Computed values

DFT (PBEsol) predicts that SnReS4 (Pmma) has a mean Re-site bond distance (CN = 6) of 2.361 Å.